DFT results

- BN in F-43m, Mg on B's site next to Mg on B's site, charge 0, spin 1, about C2v symmetry: PBEsol on HSE06 geometries (remark: probably depends on the cell's size; a mean over unlike nuclei or directions) net unpaired spin on all boron atoms combined 0.05 electrons, net unpaired spin on all magnesium atoms combined 0.05 electrons, net unpaired spin on all nitrogen atoms combined 1.89 electrons
- divanadium nitride in P-31m, interstitial O, another low site, O next to 6 V and 1 N, host N displaced off the lattice sites, 1.89 Å from the nearest ideal V site: RPBE on rescaled r²SCAN geometries (remark: not checked against measurements) relative energy E$_{rel}$ with respect to the site most favoured by r2SCAN (O with 6 V and 2 N neighbours, no zero-point correction) 0.00 eV
- aqueous-phase Sn–O bond scission by HF + H$_{3}$O⁺ in the SnO$_{2}$ model cluster SnF$_{3}$-OSn(OH)$_{3}$, 3 further explicit waters, etchant at 1 mol/L, its parts already together, a path on which the metal first binds the new group: ωB97M-V/SMD//B3LYP-D4 (remark: this method missed its lab check; the change with temperature is unreliable; the metal has fewer neighbors than in many solids, so may react far more easily than its film; the metal may hold too few waters; ωB97M-V's barriers on metals are below measured ones; forms with a further bridge, which can be much lower, were left out) Gibbs free energy barrier at 80 °C (largest rise from the reactants or any preceding minimum) 59.7 kJ mol⁻¹, log10 k (Eyring, per bond, k in s⁻¹, 80 °C, 1 M preassociated etchant) 4.0
- the reactant complex of the gas-phase protolysis Hf(NH2)3Cl + NH3 → Hf(NH2)4 + HCl, singlet: PBE0-D3(BJ)//ωB97X-D3(BJ) (remark: not checked against measurements) ΔH_298 with respect to the isolated reactants -61.6 kJ mol⁻¹
- ferroelectric orthorhombic hafnia, O–Zr complex (O$_{\mathrm{i}}$–Zr$_{\mathrm{Hf}}$), charge -1, spin 1/2, about C1 symmetry, nucleus: O with 1 O at 2.00 Å, 2 Hf at 2.06 to 2.07 Å and 1 Zr at 2.32 Å, part of the defect, 2.0 Å from the atom with the most spin: HSE (remark: this charge is never the stable one; the electron may be partly the host's own) isotropic part of the ¹⁷O hyperfine tensor -89.1 MHz, anisotropic part b of the ¹⁷O hyperfine interaction (A∥ = a$_{iso}$ + 2b) -60.6 MHz, ¹⁷O NQCC -6.35 MHz, EFG asymmetry parameter η 0.48, spin density integrated over the atom's Voronoi cell 0.368 electrons, local s-channel spin population (PAW-sphere projection) 0.013 electrons
- clean (110) surface of molybdenum, N atom (in C8H24N4Ta; bonded to 2 C and Ta; one of 2 alike) of reacted Ta(NMe2)5 (split into C8H24N4Ta (on Mo) and C2H6N (on Mo)), coverage 0.89 per nm²: r²SCAN ΔSCF on r²SCAN+rVV10 geometries (remark: not checked against measurements; other products may be lower) initial-state part of the N 1s shift (relative to N bonded to 2 C and Ta in gaseous Ta(NMe2)5, a mean over 5 such atoms, after adding the adsorbate-free surface's work function) 1.51 eV
- a-InGaZnO (In:Ga:Zn = 3:2:1), O atom (bonded to 4 In; 3.33 Å from the defect) at interstitial H (charge +1; as a hydroxyl; nearest metals In at 2.5 Å, In at 2.5 Å, In at 2.6 Å, In at 3.1 Å and Ga at 3.3 Å): r²SCAN (remark: such values missed their lab check; a learned potential made the glass) C_Q(¹⁷O) -1.79 MHz, EFG asymmetry parameter η 0.53
- H_i defect in amorphous In-Hf oxide, cation ratio In:Hf = 5:1, 155-atom sample no. 1: HSE06 (relaxed in HSE06) (remark: a learned potential made the glass; not checked against measurements; the RPA puts such levels lower in energy) energy below the CB edge at which the formation energies of the most stable +1 site and the most stable -1 site cross (hydride only for charge -1) -1.03 eV, E$_{CBM}$ − ε(+1/-1), each charge state in its own ground-state site -0.59 eV
- polar orthorhombic Hf$_{0.5}$Zr$_{0.5}$O$_{2}$ (space group 29) with cation-site Ho at 12.5% and compensating O vacancies on 3.12% of the O sublattice, stress-free, one quasi-random Hf14Zr14Ho4O62 cell, uniform polarization reversal with oxygen crossing the cation planes, through Pbcm: r²SCAN (remark: not checked against measurements) polarisation switching barrier 175.2 meV per formula unit, E$_{reversed}$ − E$_{initial}$ (dopants fixed in place) 22.8 meV per formula unit, P$_{s}$ = ΔP/2 along the c axis 70.6 μC cm⁻²
- GaN(10-10) with OH singly capping each uppermost Ga and H singly capping each uppermost N, at an adsorbed HF loading of 1.0 per nm², reaction HF(g) → HF(surface, split or whole), 0.99 nm² cell: r²SCAN+rVV10 (remark: not checked against measurements; a rebuilt layer, which a real surface needn't reach) mean energy change of the reaction on going from zero to this coverage -1.21 eV
- diffusion of the interstitial H along the coincidence interface of RuAl(110) with N-terminated TiN(111), matched at 13:21 surface cells, rotated by 11.3°, TiN strained by 1.7% and -1.2%: r²SCAN (remark: this method missed its lab check; an idealized interface) activation energy for migration along [001] 0.50 eV, activation energy for migration along [1-10] 0.50 eV, lowest-direction migration energy relative to bulk 0.31 eV, migration barrier in the easiest direction minus the bulk's, plus the segregation energy 0.04 eV
- rhombohedral antimony(III) telluride in R-3m, interstitial Mn: r²SCAN+rVV10 nearest-neighbour distance d$_{NN}$ of Mn (neighbour: Te), charge +2 2.85 angstrom